Computed values

Calculations on Ti2WC2Si (space group P6_3mc, hexagonal) with r²SCAN yield a resistivity from phonons at 300 K (in the basal plane) of 26.11 μΩ cm, a resistivity from phonons at 300 K (along c) of 38.01 μΩ cm, an electron-phonon coupling constant λ of 0.458 and an electrons' mean free path at 300 K of 7.652 nm. With r²SCAN, we obtain for SrAl2H2 (space group P-3m1, trigonal) (cell parameters taken from SrGa2H2) (remark: doubtful) a resistivity from phonons at 300 K (in the basal plane) of 23.32 μΩ cm, a resistivity from phonons at 300 K (along c) of 31.45 μΩ cm, an electron-phonon coupling constant λ of 0.091 and an electrons' mean free path at 300 K of 34.58 nm. With GGA-PBEsol, we obtain for Zr4AsC2S (space group P-6m2, hexagonal) (cell parameters taken from Zr4AsN2S) a resistivity from phonons at 300 K (in the basal plane) of 22.39 μΩ cm, a resistivity from phonons at 300 K (along c) of 49.16 μΩ cm, an electron-phonon coupling constant λ of 0.331 and an electrons' mean free path at 300 K of 7.158 nm. Calculations on Zr2GaP (space group R-3m, rhombohedral) with GGA-PBEsol (remark: doubtful) yield a resistivity from phonons at 300 K (in the basal plane) of 56.51 μΩ cm, a resistivity from phonons at 300 K (along c) of 87.78 μΩ cm, an electron-phonon coupling constant λ of 0.345 and an electrons' mean free path at 300 K of 7.961 nm.